Relaxed structures from a DFT study of the reaction AlH(CH3)2* → AlH(CH3)* + CH3* on Al-terminated γ-TiAl(110) precovered with 4.4 N(CH3)2 per nm²

They can include metastable forms and reference structures, such as a clean host or a free molecule. Learned potentials proposed many of the starting structures, and made any amorphous part.

A slab (Al48C12H36N6Ti36), relaxed in rev-vdW-DF2 with the first 48 atoms held:
138
Lattice="12.1905 0 0 -4.0635 11.2331 0 0 0 27.5" pbc="T T F"
Al 0 1.404 6
Al 4.064 1.404 6
Al 8.127 1.404 6
Al 0 4.212 6
Al 4.064 4.212 6
Al 8.127 4.212 6
Al 0 7.021 6
Al 4.064 7.021 6
Al 8.127 7.021 6
Al 0 9.829 6
Al 4.064 9.829 6
Al 8.127 9.829 6
Ti 2.032 0 7.404
Ti 6.095 0 7.404
Ti 10.159 0 7.404
Ti 2.032 2.808 7.404
Ti 6.095 2.808 7.404
Ti 10.159 2.808 7.404
Ti -2.032 5.617 7.404
Ti 2.032 5.617 7.404
Ti 6.095 5.617 7.404
Ti -2.032 8.425 7.404
Ti 2.032 8.425 7.404
Ti 6.095 8.425 7.404
Al 0 1.404 8.808
Al 4.064 1.404 8.808
Al 8.127 1.404 8.808
Al 0 4.212 8.808
Al 4.064 4.212 8.808
Al 8.127 4.212 8.808
Al 0 7.021 8.808
Al 4.064 7.021 8.808
Al 8.127 7.021 8.808
Al 0 9.829 8.808
Al 4.064 9.829 8.808
Al 8.127 9.829 8.808
Ti 2.032 0 10.212
Ti 6.095 0 10.212
Ti 10.159 0 10.212
Ti 2.032 2.808 10.212
Ti 6.095 2.808 10.212
Ti 10.159 2.808 10.212
Ti -2.032 5.617 10.212
Ti 2.032 5.617 10.212
Ti 6.095 5.617 10.212
Ti -2.032 8.425 10.212
Ti 2.032 8.425 10.212
Ti 6.095 8.425 10.212
Al 0.016 1.377 11.591
Al 4.051 1.405 11.629
Al 8.124 1.44 11.624
Al -0.004 4.234 11.597
Al 8.16 4.186 11.63
Al 4.039 4.256 11.644
Al 4.089 6.974 11.638
Al 8.133 7.005 11.603
Al -0.028 7.061 11.632
Al 0.008 9.802 11.65
Al 4.08 9.82 11.632
Al 8.1 9.837 11.605
Ti 6.131 0.01 13.015
Ti 10.107 0.011 13.011
Ti 2.001 2.826 13.025
Ti 10.308 2.816 12.962
Ti 5.987 2.876 12.972
Ti 1.847 5.64 13.011
Ti 6.301 5.614 13.047
Ti -2.18 8.407 12.981
Ti 2.168 8.388 12.98
Ti -2.008 11.191 13.02
Ti -2.019 5.62 13.093
Ti 6.099 8.373 13.068
Al 0.008 1.336 14.266
Al 4.058 1.411 14.347
Al 8.063 9.862 14.3
Al 8.084 1.413 14.358
Al 3.98 4.205 14.441
Al 4.105 6.994 14.426
Al 0.111 9.874 14.412
Al 8.249 4.162 14.463
Al -0.096 7.066 14.456
Al 0.025 4.176 14.705
Al 3.943 9.852 14.655
Al 8.178 7.04 14.803
N 8.144 2.701 15.88
N 4.067 5.606 15.885
N -0.036 8.523 15.866
H -2.126 8.817 16.036
H 6.053 2.964 16.108
H 6.169 5.454 16.139
H 10.248 2.697 16.218
H 1.974 5.733 16.223
H 2.044 8.359 16.311
H 1.193 2.131 16.517
N 0.126 3.954 16.545
H 5.807 8.729 16.467
N 4.097 9.932 16.503
C 6.934 2.757 16.73
C 5.266 5.585 16.747
N 8.25 7.083 16.668
C -1.246 8.736 16.68
C 9.321 2.453 16.751
C 2.904 5.639 16.794
C 1.078 8.421 16.827
H 8.771 5.053 16.859
H -0.859 5.758 16.976
H 7.933 9.153 16.976
H 2.387 11.067 16.954
H 9.365 1.398 17.07
C 0.701 2.817 17.226
C 5.205 9.313 17.177
H 6.768 1.811 17.26
H 5.358 6.529 17.308
H -1.148 9.666 17.271
H 2.858 4.708 17.386
H -1.388 7.895 17.379
C 3.265 10.626 17.45
H 7.044 3.552 17.482
H 5.186 4.759 17.474
C -0.376 4.914 17.495
C 8.502 5.919 17.481
H 2.999 6.485 17.495
H 0.943 7.535 17.469
C 8.064 8.218 17.542
H 1.074 9.305 17.48
H 9.259 3.081 17.656
H 5.873 10.064 17.655
H -0.064 2.24 17.795
H 7.882 0.198 17.976
H 1.471 3.125 17.965
H 4.862 8.634 17.991
H 0.432 5.319 18.146
H 7.624 5.645 18.108
H -1.129 4.469 18.179
H 9.341 6.089 18.187
H 7.182 8.091 18.201
H 8.931 8.354 18.222
H 2.908 9.943 18.249
